Calculated properties

optB88-vdW//r²SCAN+rVV10 predicts that the reaction C4H4N* + H2 → pyrrole + H* at a full inhibitor layer of pyrrole (bound by pyrrole → C4H4N* + ½ H2; 3.9 per nm²) on bare TiN(100) (1.78 nm² cell) (remark: r2SCAN+rVV10 missed its lab check on layers' densities and losses; a lower path may exist) has a transition-state energy (relative to the separated reactants) of 0.79 eV.